Co2FeSi [Fm-3m, no. 225] by PBEsol+DMFT -> largest persistent d-electron local moment in the paramagnet 2.518 μB, largest instantaneous d-electron local moment 2.723 μB
Ni2Cu4SnSb7 [Pm, no. 6] by PBEsol+DMFT -> largest persistent d-electron local moment in the paramagnet 0.061 μB, largest instantaneous d-electron local moment 0.957 μB, quasiparticle mass renormalization 1.078
MnCo2Sn [P4/mmm, no. 123] by PBEsol+DMFT -> largest persistent d-electron local moment in the paramagnet 3.598 μB, largest instantaneous d-electron local moment 3.738 μB
(110) CoPt4 surface [I4/m, no. 87], d_slab = 12.9 Å by PBEsol+DMFT -> largest persistent d-electron local moment in the paramagnet 1.604 μB, largest instantaneous d-electron local moment 1.910 μB, quasiparticle mass renormalization 2.594
Hf6Ni2CO [C2/m, no. 12] by PBEsol+DMFT -> largest persistent d-electron local moment in the paramagnet 0.039 μB, largest instantaneous d-electron local moment 1.062 μB, quasiparticle mass renormalization 1.057
Mn4InCo7Si4 [Amm2, no. 38], pair in the middle configuration by PBEsol+DMFT -> largest persistent d-electron local moment in the paramagnet 3.351 μB, largest instantaneous d-electron local moment 3.536 μB
double perovskite Ba2MoNiO6 [Fm-3m, no. 225] by PBEsol+DMFT (remark: not the ground state) -> largest persistent d-electron local moment in the paramagnet 1.863 μB, largest instantaneous d-electron local moment 1.908 μB
KFeO3 [R-3m, no. 166] by PBEsol+DMFT -> largest persistent d-electron local moment in the paramagnet 0.924 μB, largest instantaneous d-electron local moment 2.037 μB, quasiparticle mass renormalization 2.045
MnFeAl2, (110) film, ~8 Å thick, outermost Fe replaced by Ru by PBEsol+DMFT -> largest persistent d-electron local moment in the paramagnet 2.998 μB, largest instantaneous d-electron local moment 3.246 μB
CdCN2 [R-3m, no. 166], Mn_Cd, x_Mn = 25% by PBEsol+DMFT -> largest persistent d-electron local moment in the paramagnet 4.803 μB, largest instantaneous d-electron local moment 4.824 μB
(001) TaRh2 surface [Pnma, no. 62], d_slab = 4.1 Å by PBEsol+DMFT -> largest persistent d-electron local moment in the paramagnet 0.069 μB, largest instantaneous d-electron local moment 1.246 μB, quasiparticle mass renormalization 1.106
ScIn2CrO6 [R3] by PBEsol+DMFT -> largest persistent d-electron local moment in the paramagnet 2.935 μB, largest instantaneous d-electron local moment 3.065 μB